The point defect W$_{In}$ in Al3 In1 P4 (space group P$\bar{4}$3m) (alloy with ordered site occupancies) was studied in DFT-r2SCAN, where its closest tungsten–phosphorus distance, charge state +2 equals 2.36 Å, its W displacement from the ideal lattice site, charge state +2 equals 0.01 Å, its closest tungsten–phosphorus distance, charge state +1 equals 2.39 Å, its W displacement from the ideal lattice site, charge state +1 equals 0.01 Å, its closest tungsten–phosphorus distance, charge state -1 equals 2.37 Å and its W displacement from the ideal lattice site, charge state -1 equals 0.00 Å.